Ga-Zn-O in the amorphous phase (Ga:Zn at. ratio 5:1), O atom (bonded to 3 Ga at 1.85 to 1.89 Å) (the lower in coupling of 2 such), defect-free, quenched sample 7 / r2SCAN (remark: such values missed their lab check; a learned potential made the glass) / quadrupole coupling C_Q of ¹⁷O 5.00 MHz / field-gradient asymmetry η 0.05
amorphous multicomponent oxide with In, Ga and Zn cations in a mole ratio of 1:4:1, O atom (neighbours Ga at 1.84 Å (which has 4 O), Zn at 1.98 Å (4 O), Zn at 2.09 Å (4 O), Zn at 2.16 Å (4 O)), defect-free, quenched sample 8, 1 eV broadening, energy scale calibrated to ZnO's measured peak / r2SCAN with half a core hole (remark: such values missed their lab check; a learned potential made the glass) / onset of the O K-edge absorption (where the cross-section reaches 0.25 Mb) 532.48 eV / centroid of the O K-edge absorption (over 528 to 548 eV) 538.81 eV / peak energy of the O K-edge absorption (1st of 3 peaks) 535.3 eV / peak energy of the O K-edge absorption (2nd of 3 peaks) 538.8 eV / peak energy of the O K-edge absorption (3rd of 3 peaks) 545.0 eV
AlN(10-10), with one OH on each top Al and one H on each top N, after replacing 4.3 OH per nm² by Br, 0.93 nm² cell / r2SCAN+rVV10 (remark: the starting surface has a lower form) / highest occupied level of the slab's upper half (relative to vacuum) -6.52 eV / lowest unoccupied level of the slab's upper half (relative to vacuum) -2.25 eV
bond cleavage in SiHCl3* forming SiHCl2* + Cl* on Si-terminated tetragonal MoSi2(112) after preadsorption of 8.1 Cl atoms nm⁻², 1.24 nm² cell / optB88-vdW//rev-vdW-DF2 (remark: the same calculation in rev-vdW-DF2 missed its lab check on clean surfaces' barriers; the layer has a lower arrangement that the search missed; the surface itself rearranges; the layer rearranges into a higher form than its reference, and a lower one may exist; may include a further rebuilding of the surface; it binds differently on the clean surface) / energy of the transition state less that on the clean surface, both relative to the gas 2.08 eV
cubic NiSi2 (Fm-3m), Au incorporated on the Si sublattice (Au(Si)), rich limits set by the pure elements or spontaneous vacancies, ignoring other compounds / optB86b-vdW on r2SCAN geometries (remark: not checked against measurements) / solution energy (Ni-rich, Au from bulk Au) -0.39 eV / solution energy (Si-rich, Au from bulk Au) 0.10 eV
gas-phase oxygen transfer NbCp(CO)3 + N2O → NbOCp(CO)3 + N2 / PW6B95-D3(BJ)//ωB97X-D3(BJ) (remark: the same calculation in ωB97M-V missed its lab check on transition metals' reaction enthalpies) / reaction enthalpy at 298 K -336.8 kJ/mol
cubic C (Fd-3m), complex formed by B at a substitutional site and Mg at a substitutional site (B(C)–Mg(C)), charge -1, C3v symmetry, atom: the defect's B, with 3 C and 1 Mg as neighbours / r2SCAN / single-atom (Einstein) wavenumber (stiffest axis, with all other atoms held) 1051 cm-1 / single-atom (Einstein) wavenumber (middle axis, with all other atoms held) 1030 cm-1 / single-atom (Einstein) wavenumber (softest axis, with all other atoms held) 895 cm-1
HfZrO4 (Pc), complex formed by W incorporated on the Hf sublattice and Y incorporated on the Hf sublattice (W(Hf)–Y(Hf)), polar orthorhombic phase, Hf and Zr in alternate (001) planes, charge -1, spin 1, about C1 symmetry, nucleus: Hf with 7 O at 2.05 to 2.25 Å, 3.53 Å from the atom with the most spin / HSE06 (remark: hardly checked against measurements for such a metal; the isotropic part lacks core polarization) / principal ¹⁷⁷Hf hyperfine value (smallest in size) 4.01 MHz / principal ¹⁷⁷Hf hyperfine value (middle in size) 4.23 MHz / principal ¹⁷⁷Hf hyperfine value (largest in size) 4.97 MHz
amorphous multicomponent oxide with In, Ga and Zn cations in a mole ratio of 1:2:1, O atom (neighbours Ga at 1.85 Å (which has 4 O), Ga at 1.87 Å (4 O), Zn at 1.94 Å (3 O); 2.62 Å from the defect) at an O vacancy (charge 0; the missing O was bonded to 2 In, 1 Ga and 1 Zn; nearest metals Zn at 1.7 Å, In at 2.1 Å, In at 2.1 Å, Ga at 2.5 Å and In at 3.3 Å) / HSE06 ΔSCF on r2SCAN geometries (remark: not checked against measurements; a learned potential made the glass) / core-level O 1s binding-energy shift (relative to its element's mean in the defect-free film) 0.15 eV
interstitial H near the a-La2O3/a-SiO2 interface, 4.0 Å into the amorphous La2O3 from interface 1, bonded to 1 O at charge +2, bonded to 2 La at charge -1 / HSE06 (remark: one site in one model; a metastable level; the H stays a proton, with its electrons on the stack's own atoms; a charge may be bound only by the small cell; its depth differs with its charge; this method missed its lab check; includes rebonding) / vertical level above valence band of amorphous La2O3 (charge -1 to 0) -0.05 eV / relaxation energy after the vertical transition (charge -1 to 0) 2.39 eV / mass-weighted displacement ΔQ between the charge states (0/-1) 7.9 amu^½ Å
Lu-doped wurtzite GaN with Lu on 33.3% of cation sites, (0001) film at 0% biaxial strain, one quasi-random Ga32Lu16N48 cell, uniform polarization reversal through the layered hexagonal structure / LDA (remark: not checked against measurements) / switching barrier 338.0 meV per formula unit / energy of the reversed state relative to the start, with the dopants left in place 1.5 meV per formula unit / spontaneous polarization (half the charge switched along c) 113.8 μC/cm²
one Re atom on a free-standing octahedral (1T) HfSe2 monolayer missing one Se atom from the upper face and a nearest Se atom from the lower face / rev-vdW-DF2 on r2SCAN+rVV10 geometries (remark: not checked against measurements; the empty opening is metastable; leaving the opening costs more) / barrier to pass through the sheet from where it lands 0.94 eV